{"formula": "SiH₂Cl₂* dissociation into SiHCl₂* and H* on the Si-terminated (112) surface of tetragonal WSi₂ with 18.5 preadsorbed W atoms per nm²", "case": "1.24 nm² of surface per periodic cell", "xc": "r2SCAN+rVV10//rev-vdW-DF2", "remark": "the same calculation in rev-vdW-DF2 missed its lab check on clean surfaces' barriers; the layer is metastable; only an estimate, as no saddle converged; a reactant or product has no intact minimum; further bonds break past the saddle", "energy of the transition state relative to the gas-phase reactant [eV]": -4.27}
{"formula": "hydroxylated monoclinic HfO2(-111), with 2.3 terminal OH, 2.3 bridging OH and 2.3 H2O per nm²", "case": "recoil ejection of H2O from the surface, kick along the outward normal to the group H2O as a whole, which has 1 O-Hf bond to the surface and whose O lies 0.25 Å below the highest atom, 1.31 nm² cell at 0 K, one trajectory after a recoil of 1.59 eV", "xc": "r2SCAN molecular dynamics", "remark": "may be off, as the trajectory didn't conserve energy well", "rise of the H2O (at 13.3 fs) [Å]": 0.52, "rise of the H2O (at 29.8 fs) [Å]": 1.03, "rise of the H2O (at 49.3 fs) [Å]": 1.53, "rise of the H2O (at 71.8 fs) [Å]": 2.00, "rise of the H2O (at 100.3 fs) [Å]": 2.51}
{"formula": "reaction NiCp(NO)* → Ni(NO)* + (Cp)* on Ni/Si-terminated NiSi(111) precovered with 5.2 Cl per nm²", "case": "1.16 nm² of surface per periodic cell", "xc": "harmonic transition-state theory on optB88-vdW//rev-vdW-DF2", "remark": "the same calculation in rev-vdW-DF2 missed its lab check on clean surfaces' barriers; the saddle has no imaginary mode on a rigid slab; the surface itself rearranges; the layer rearranges into a higher form than its reference, and a lower one may exist; the search may have missed a lower arrangement of the layer; a lower path may have been missed; DFT didn't follow the whole path; may be too fast, as any rise to the separated fragments isn't counted", "log10 of the reaction probability per collision from the gas (300 °C, if the layer doesn't block it)": -7.2}
{"formula": "bare (101̄0) face of AlN", "case": "C atom (in C2H5; bonded to 3 H and C) of reacted AlEt3 (split into C4H10Al (on Al and N) and C2H5 (on Al)), 1.08 nm⁻² coverage", "xc": "r2SCAN+rVV10", "remark": "other products may be lower", "shortest bond length C-H [Å]": 1.10, "longest bond length C-H [Å]": 1.11, "bond length C-C [Å]": 1.54, "height above the adsorbate-free surface's top heavy atom [Å]": 2.2}
{"formula": "NbSi₂", "sg": "P6₂22", "case": "point defect Sb_Nb", "xc": "optB86b-vdW on r2SCAN geometries", "remark": "not checked against measurements", "solution energy (against bulk Sb and bulk Nb) [eV]": 5.56}
{"formula": "hydroxylated α-Al2O3(0001), with 15.3 bridging OH per nm²", "case": "reaction O-H* + AlHMe2 → O-AlMe2* + H2 (first ligand exchange), 1.37 nm² cell", "xc": "RPBE//r2SCAN+rVV10", "remark": "not checked against measurements; other bonds change too", "reaction energy (from the separated reactants to the separated products) [eV]": -1.15, "reaction energy (from the separated reactants to the adsorbed products, before desorption) [eV]": -1.09, "desorption energy of the gaseous product [eV]": -0.05}
{"formula": "zinc blende AlN with In on 12.5% of the cation sites and Gd on 12.5% of the cation sites", "case": "stress-free, one quasi-random Al36In6Gd6N48 cell", "xc": "DFT (LDA)", "remark": "not checked against measurements", "energy relative to the wurtzite phase [meV per formula unit]": 49.7}
{"formula": "AlRh", "sg": "Pm3̄m", "case": "V_Rh–Ar complex, Ar with 8 Al and 6 Rh neighbors", "xc": "PBEsol on rescaled r2SCAN geometries", "remark": "not checked against measurements; the small cell strains the interstitial, raising its energy", "binding energy of interstitial Ar to the vacancy (positive if they attract, without zero-point energy) [eV]": 6.15, "binding energy of interstitial Ar to the vacancy (positive if they attract, with zero-point energy from r2SCAN) [eV]": 6.16}
{"formula": "the aqueous cleavage of the Sn-O bond of SnF3-OSn(OH)3 (a cluster model of SnO2) by H3PO4", "case": "3 further explicit waters, etchant at 1 mol/L, a path on which the metal first binds the new group", "xc": "B3LYP-D4/C-PCM", "remark": "this method missed its lab check; rough, as its top isn't a saddle; the metal has fewer neighbors than in many solids, so may react far more easily than its film; the metal may hold too few waters; ωB97M-V's barriers on metals are below measured ones; forms with a further bridge, which can be much lower, were left out", "Gibbs energy rise at 25 °C (between the two points that set ωB97M-V's barrier) [kJ/mol]": 68.6}
{"formula": "surface step SiH₃SiH* → SiH₃* + SiH* on molybdenum/silicon-terminated tetragonal MoSi₂(110)", "xc": "optB88-vdW//rev-vdW-DF2", "remark": "not checked against measurements", "reaction energy (each species adsorbed separately) [eV]": 0.06}
{"formula": "Ta", "sg": "Im3̄m", "case": "randomly distributed Ag_Ta substitutional defects, 3.0 for every 100 atomic sites of the perfect crystal", "xc": "r2SCAN on PBEsol geometries", "density of states at the Fermi level [states/(eV atom)]": 1.1}
{"formula": "amorphous In-Zn-O with In:Zn = 5:1", "case": "In atom (neighbours O at 2.13, 2.17, 2.20, 2.34 and 2.42 Å; H at 1.80 Å; nearest metal In at 3.23 Å; 1.8 Å from the defect) at an O vacancy holding two H (charge 0; as two H on metals; the missing O was bonded to 3 In; nearest metals In at 2.0 Å, In at 2.3 Å, In at 2.5 Å, Zn at 2.9 Å and In at 3.4 Å)", "xc": "DFT-r2SCAN", "remark": "such values missed their lab check, which had only other elements; a learned potential made the glass", "quadrupole coupling C_Q of ¹¹⁵In [MHz]": 335, "field-gradient asymmetry η": 0.48}
{"formula": "CH2CH2OH adsorbed on Ir(111) precovered with 1.9 hfac per nm²", "case": "1.61 nm² cell, hfac: hexafluoroacetylacetonate", "xc": "rev-vdW-DF2", "shortest bond from adsorbate C to surface Ir [Å]": 2.13, "shortest bond from adsorbate O to surface Ir [Å]": 2.15, "longest C-H bond length within the adsorbate [Å]": 1.11, "C-C bond length within the adsorbate [Å]": 1.51, "C-O bond length within the adsorbate [Å]": 1.47, "O-H bond length within the adsorbate [Å]": 0.99}
{"formula": "α-quartz GeO2", "sg": "P3121", "case": "Hf on Ge's site next to interstitial H, charge +1, C1 symmetry", "xc": "RPBE at r2SCAN's lattice", "bond length H-O (at the defect) [Å]": 1.022, "distance H···O (to the nearest acceptor that the defect's H faces) [Å]": 1.585}
{"formula": "H₂O* → OH* + H* on Ru(101̄5) precovered with 5.9 C₂H₅/nm²", "case": "1.35 nm² of surface per periodic cell", "xc": "optB88-vdW//rev-vdW-DF2", "remark": "not checked against measurements; the layer rearranges into a lower form than its reference; the layer has a lower arrangement that the search missed; the search may have missed a lower arrangement of the layer", "reaction energy (each species adsorbed separately) [eV]": -0.66}
{"formula": "B substituting for Si at the Σ3 (112)[1-10] symmetric tilt grain boundary in diamond-cubic Si", "case": "most stable site, charge -1, one solute atom per 1.45 nm²", "xc": "DFT-r2SCAN", "remark": "no finite-size charge correction", "shortest B-Si distance from the solute [Å]": 2.02, "Bader charge of the B solute [e]": -1.86, "Voronoi volume of the B solute [Å³]": 13.9}